Simulation summary

bare tetragonal SrTiO3(001), SrO-ended, ordered monolayer of the sulfonic acid C18H38O3S (R-SO3H → RSO3* + H*, R = octadecyl, H* on a surface anion)
functional: r2SCAN+rVV10 on rev-vdW-DF2 geometries
remark: not checked against measurements; a small difference, which magnifies errors
reaction energy per added molecule (on going from 2.20 to 3.30 per nm², negative if favourable): -4.3 eV
reaction energy per added molecule (on going from 3.30 to 4.95 per nm², negative if favourable): -3.7 eV

bare (100)-oriented TiN surface, ordered monolayer of the sulfonic acid C4H10O3S (R-SO3H → RSO3* + ½ H2, R = butyl)
functional: r2SCAN+rVV10 on rev-vdW-DF2 geometries
remark: not checked against measurements; a small difference, which magnifies errors
reaction energy per added molecule (on going from 3.20 to 3.74 per nm², negative if favourable): -2.6 eV
reaction energy per added molecule (on going from 3.74 to 4.48 per nm², negative if favourable): -3.2 eV

clean hexagonal La2O3(0001), ordered monolayer of the carboxylic acid C7H6O2 (R-COOH → RCOO* + H*, R = phenyl, H* on a surface anion)
functional: rev-vdW-DF2
remark: not checked against measurements; a small difference, which magnifies errors; at one density or more, includes a rearrangement of the surface
reaction energy per added molecule (on going from 2.99 to 3.74 per nm², negative if favourable): -2.0 eV
reaction energy per added molecule (on going from 3.74 to 4.99 per nm², negative if favourable): -2.3 eV

bare (10-10)-oriented GaN surface, ordered monolayer of the alcohol C8H18O (R-OH → RO* + H*, R = octyl, H* on a surface anion)
functional: optB88-vdW on rev-vdW-DF2 geometries
remark: not checked against measurements; a small difference, which magnifies errors
reaction energy per added molecule (on going from 2.43 to 3.04 per nm², negative if favourable): -3.7 eV
reaction energy per added molecule (on going from 3.04 to 4.06 per nm², negative if favourable): -3.4 eV

bare (100)-oriented TiC surface, ordered monolayer of the phosphonic acid C4H11O3P (R-PO(OH)2 → RPO3H* + ½ H2, R = butyl)
functional: optB88-vdW on rev-vdW-DF2 geometries
remark: not checked against measurements; a small difference, which magnifies errors
reaction energy per added molecule (on going from 3.06 to 3.57 per nm², negative if favourable): -2.6 eV
reaction energy per added molecule (on going from 3.57 to 4.29 per nm², negative if favourable): -2.3 eV

bare Ta(110), ordered monolayer of the amine C12H27N (R-NH2 → RNH2*, R = dodecyl)
functional: BEEF-vdW on rev-vdW-DF2 geometries
remark: not checked against measurements; a small difference, which magnifies errors
reaction energy per added molecule (on going from 3.72 to 4.35 per nm², negative if favourable): -2.0 eV
reaction energy per added molecule (on going from 4.35 to 5.21 per nm², negative if favourable): -0.4 eV

bare Au(111) substrate, ordered monolayer of the phosphonic acid C11H23O3P (R-PO(OH)2 → RPO3H* + ½ H2, R = undec-10-enyl)
functional: r2SCAN+rVV10 on rev-vdW-DF2 geometries
remark: not checked against measurements; without the herringbone reconstruction; a small difference, which magnifies errors
reaction energy per added molecule (on going from 3.43 to 3.92 per nm², negative if favourable): -1.2 eV
reaction energy per added molecule (on going from 3.92 to 4.58 per nm², negative if favourable): -2.0 eV

unpassivated (110) face of rutile-structured GeO2, ordered monolayer of the phosphonic acid C8H19O3P (R-PO(OH)2 → RPO3H* + H*, R = octyl, H* on a surface anion)
functional: BEEF-vdW on rev-vdW-DF2 geometries
remark: not checked against measurements; sensitive to the slab's thickness; a small difference, which magnifies errors; at one density or more, a proton has passed between the heads, so the equation gives their average form
reaction energy per added molecule (on going from 2.80 to 3.74 per nm², negative if favourable): -0.8 eV

bare Al(111) substrate, ordered monolayer of the carboxylic acid C11H5F17O2 (R-COOH → RCOO* + ½ H2, R = 1H,1H,2H,2H-perfluorodecyl)
functional: r2SCAN+rVV10 on rev-vdW-DF2 geometries
remark: not checked against measurements; a thicker slab binds a little more weakly; a small difference, which magnifies errors
reaction energy per added molecule (on going from 2.42 to 2.90 per nm², negative if favourable): -2.9 eV
reaction energy per added molecule (on going from 2.90 to 3.63 per nm², negative if favourable): -3.0 eV

bare Pt(111) substrate, ordered monolayer of the phosphonic acid C2H7O3P (R-PO(OH)2 → RPO3H* + ½ H2, R = ethyl)
functional: r2SCAN+rVV10 on rev-vdW-DF2 geometries
remark: not checked against measurements; a small difference, which magnifies errors; at one density or more, includes a rearrangement of the surface
reaction energy per added molecule (on going from 4.28 to 5.00 per nm², negative if favourable): -1.2 eV

clean monoclinic ZrO2(-111), ordered monolayer of the phosphonic acid C6H2F5O3P (R-PO(OH)2 → RPO3H* + H*, R = pentafluorophenyl, H* on a surface anion)
functional: optB88-vdW on rev-vdW-DF2 geometries
remark: not checked against measurements; a small difference, which magnifies errors; at one density or more, protons moved, so the layer isn't quite the equation's product
reaction energy per added molecule (on going from 2.25 to 3.38 per nm², negative if favourable): -3.3 eV

bare (110)-oriented RuO2 surface, ordered monolayer of the amine C6H7N (R-NH2 → RNH2*, R = phenyl)
functional: rev-vdW-DF2
remark: not checked against measurements; r2SCAN+rVV10's magnetism here may be an artefact; a small difference, which magnifies errors; at one density or more, without spin, though the layer may be magnetic
reaction energy per added molecule (on going from 2.55 to 3.40 per nm², negative if favourable): -1.4 eV
reaction energy per added molecule (on going from 3.40 to 5.10 per nm², negative if favourable): -0.2 eV